First-principles data

At the r2SCAN with half a core hole level, an O atom (neighbours Ga at 1.79 Å (which has 4 O), Ga at 1.88 Å (4 O), Zn at 1.94 Å (4 O)) in amorphous oxide of Ga and Zn in the atomic ratio 2:1 (pristine structure from quench run 8, 1 eV line broadening, absolute energy scale set by the measured peak of ZnO) (remark: such values missed their lab check; a learned potential made the glass) shows an onset of the O K-edge absorption (where the cross-section reaches 0.25 Mb) of 532.80 eV, a centroid of the O K-edge absorption (over 528 to 548 eV) of 539.18 eV, a peak energy of the O K-edge absorption (1st of 2 peaks) of 536.4 eV and a peak energy of the O K-edge absorption (2nd of 2 peaks) of 539.4 eV.
At the LAK with a full core hole on r2SCAN geometries level, an O atom (neighbours Ga at 1.88 Å (which has 4 O), Zn at 2.00 Å (4 O), In at 2.14 Å (5 O), In at 2.38 Å (6 O)) in a-In–Ga–Zn–O with cation ratio In:Ga:Zn = 2:1:3 (pristine structure from quench run 7, 1 eV line broadening, absolute energy scale set by the measured peak of ZnO) (remark: such values missed their lab check; a learned potential made the glass) shows an onset of the O K-edge absorption (where the cross-section reaches 0.25 Mb) of 532.16 eV, a centroid of the O K-edge absorption (over 528 to 548 eV) of 538.26 eV and a peak energy of the O K-edge absorption (the only peak) of 537.0 eV.
According to r2SCAN with a full core hole, an O atom (neighbours Ga at 1.85 Å (which has 4 O), In at 2.08 Å (6 O), In at 2.16 Å (6 O)) in amorphous oxide of In and Ga in the atomic ratio 3:1 (pristine structure from quench run 6, 1 eV line broadening, absolute energy scale set by the measured peak of ZnO) (remark: such values missed their lab check; a learned potential made the glass) has an onset of the O K-edge absorption (where the cross-section reaches 0.25 Mb) of 532.00 eV, a centroid of the O K-edge absorption (over 528 to 548 eV) of 538.46 eV, a peak energy of the O K-edge absorption (1st of 2 peaks) of 533.7 eV and a peak energy of the O K-edge absorption (2nd of 2 peaks) of 537.7 eV.
According to LAK with a full core hole on r2SCAN geometries, an O atom (neighbours Zn at 1.85 Å (which has 4 O), Zn at 1.88 Å (4 O), Zn at 1.89 Å (4 O)) in amorphous Ga-Zn oxide (Ga:Zn = 1:2) (defect-free, quenched sample 7, 1 eV broadening, energy scale calibrated to ZnO's measured peak) (remark: such values missed their lab check; a learned potential made the glass) has an onset of the O K-edge absorption (where the cross-section reaches 0.25 Mb) of 531.38 eV, a centroid of the O K-edge absorption (over 528 to 548 eV) of 538.73 eV, a peak energy of the O K-edge absorption (1st of 4 peaks) of 534.3 eV, a peak energy of the O K-edge absorption (2nd of 4 peaks) of 537.5 eV, a peak energy of the O K-edge absorption (3rd of 4 peaks) of 541.1 eV and a peak energy of the O K-edge absorption (4th of 4 peaks) of 545.7 eV.
According to r2SCAN with a full core hole, an O atom (neighbours Zn at 1.94 Å (which has 4 O), In at 2.15 Å (6 O), In at 2.19 Å (6 O), In at 2.42 Å (6 O)) in amorphous oxide of In and Zn in the atomic ratio 2:1 (pristine structure from quench run 1, 1 eV line broadening, absolute energy scale set by the measured peak of ZnO) (remark: such values missed their lab check; a learned potential made the glass) has an onset of the O K-edge absorption (where the cross-section reaches 0.25 Mb) of 531.71 eV, a centroid of the O K-edge absorption (over 528 to 548 eV) of 538.00 eV, a peak energy of the O K-edge absorption (1st of 3 peaks) of 533.5 eV, a peak energy of the O K-edge absorption (2nd of 3 peaks) of 537.2 eV and a peak energy of the O K-edge absorption (3rd of 3 peaks) of 546.4 eV.
According to r2SCAN with a full core hole, an O atom (neighbours Ga at 1.84 Å (which has 4 O), Zn at 1.92 Å (4 O), Zn at 2.01 Å (4 O)) in amorphous oxide of Ga and Zn in the atomic ratio 1:1 (pristine structure from quench run 6, 1 eV line broadening, absolute energy scale set by the measured peak of ZnO) (remark: such values missed their lab check; a learned potential made the glass) has an onset of the O K-edge absorption (where the cross-section reaches 0.25 Mb) of 532.08 eV, a centroid of the O K-edge absorption (over 528 to 548 eV) of 538.51 eV, a peak energy of the O K-edge absorption (1st of 2 peaks) of 533.9 eV and a peak energy of the O K-edge absorption (2nd of 2 peaks) of 537.4 eV.
According to r2SCAN with a full core hole, an O atom (of a hydroxyl; neighbours In at 2.06 Å (which has 6 O), In at 2.42 Å (5 O); H at 0.983 Å; 0.98 Å from the defect) at interstitial H (charge +1; as a hydroxyl; nearest metals Ga at 2.4 Å, In at 2.6 Å, Zn at 2.9 Å, In at 3.1 Å and In at 3.2 Å) in amorphous In-Ga-Zn oxide (In:Ga:Zn = 5:1:6) (1 eV broadening, energy scale calibrated to ZnO's measured peak) (remark: such values missed their lab check; a learned potential made the glass) has an onset of the O K-edge absorption (where the cross-section reaches 0.25 Mb) of 532.50 eV, a centroid of the O K-edge absorption (over 528 to 548 eV) of 539.12 eV, a peak energy of the O K-edge absorption (1st of 3 peaks) of 533.6 eV, a peak energy of the O K-edge absorption (2nd of 3 peaks) of 538.1 eV and a peak energy of the O K-edge absorption (3rd of 3 peaks) of 544.1 eV.
At the LAK with a full core hole on r2SCAN geometries level, an O atom (neighbours Zn at 2.00 Å (which has 5 O), Zn at 2.01 Å (4 O), In at 2.03 Å (4 O), Zn at 2.08 Å (4 O)) in amorphous oxide of In and Zn in the atomic ratio 1:5 (pristine structure from quench run 6, 1 eV line broadening, absolute energy scale set by the measured peak of ZnO) (remark: such values missed their lab check; a learned potential made the glass) shows an onset of the O K-edge absorption (where the cross-section reaches 0.25 Mb) of 531.32 eV, a centroid of the O K-edge absorption (over 528 to 548 eV) of 538.72 eV, a peak energy of the O K-edge absorption (1st of 4 peaks) of 534.0 eV, a peak energy of the O K-edge absorption (2nd of 4 peaks) of 538.5 eV, a peak energy of the O K-edge absorption (3rd of 4 peaks) of 542.3 eV and a peak energy of the O K-edge absorption (4th of 4 peaks) of 545.0 eV.
At the r2SCAN with a full core hole level, an O atom (neighbours Ga at 1.84 Å (which has 4 O), Zn at 1.96 Å (4 O), In at 2.16 Å (5 O), Zn at 2.18 Å (5 O)) in amorphous InGaZnO4 of low density (5.53 g/cm³) (defect-free, quenched sample 6, 1 eV broadening, energy scale calibrated to ZnO's measured peak) (remark: such values missed their lab check; a learned potential made the glass) shows an onset of the O K-edge absorption (where the cross-section reaches 0.25 Mb) of 532.48 eV, a centroid of the O K-edge absorption (over 528 to 548 eV) of 538.63 eV, a peak energy of the O K-edge absorption (1st of 2 peaks) of 535.5 eV and a peak energy of the O K-edge absorption (2nd of 2 peaks) of 543.3 eV.
According to LAK with a full core hole on r2SCAN geometries, an O atom (neighbours Ga at 1.79 Å (which has 4 O), Ga at 1.82 Å (4 O); 3.7 Å from the defect) at an O vacancy (charge +2; the missing O was bonded to 4 Ga; nearest metals Ga at 2.2 Å, Ga at 2.2 Å, Ga at 2.5 Å, Ga at 2.7 Å and Ga at 3.5 Å) in amorphous oxide of In and Ga in the atomic ratio 1:5 (broadening = 1 eV, energy calibrated to expt. ZnO peak) (remark: such values missed their lab check; a learned potential made the glass) has an onset of the O K-edge absorption (where the cross-section reaches 0.25 Mb) of 531.62 eV, a centroid of the O K-edge absorption (over 528 to 548 eV) of 538.31 eV, a peak energy of the O K-edge absorption (1st of 4 peaks) of 535.0 eV, a peak energy of the O K-edge absorption (2nd of 4 peaks) of 538.9 eV, a peak energy of the O K-edge absorption (3rd of 4 peaks) of 543.1 eV and a peak energy of the O K-edge absorption (4th of 4 peaks) of 546.5 eV.
At the r2SCAN with half a core hole level, an O atom (neighbours Ga at 1.83 Å (which has 5 O), Ga at 1.86 Å (5 O), In at 2.17 Å (6 O)) in amorphous oxide of In and Ga in the atomic ratio 1:2 (pristine structure from quench run 6, 1 eV line broadening, absolute energy scale set by the measured peak of ZnO) (remark: such values missed their lab check; a learned potential made the glass) shows an onset of the O K-edge absorption (where the cross-section reaches 0.25 Mb) of 532.53 eV, a centroid of the O K-edge absorption (over 528 to 548 eV) of 539.48 eV, a peak energy of the O K-edge absorption (1st of 2 peaks) of 534.5 eV and a peak energy of the O K-edge absorption (2nd of 2 peaks) of 540.4 eV.
According to LAK with a full core hole on r2SCAN geometries, an O atom (of a hydroxyl; neighbours Zn at 2.01 Å (which has 4 O), Zn at 2.03 Å (4 O), Zn at 2.07 Å (4 O); H at 0.968 Å; 0.97 Å from the defect) at interstitial H (charge +1; as a hydroxyl; nearest metals Zn at 2.3 Å, Zn at 2.5 Å, Zn at 2.5 Å, Zn at 2.6 Å and Zn at 2.7 Å) in amorphous Ga-Zn oxide (Ga:Zn = 1:5) (1 eV broadening, energy scale calibrated to ZnO's measured peak) (remark: such values missed their lab check; a learned potential made the glass) has an onset of the O K-edge absorption (where the cross-section reaches 0.25 Mb) of 533.71 eV, a centroid of the O K-edge absorption (over 528 to 548 eV) of 539.43 eV, a peak energy of the O K-edge absorption (1st of 2 peaks) of 536.2 eV and a peak energy of the O K-edge absorption (2nd of 2 peaks) of 537.7 eV.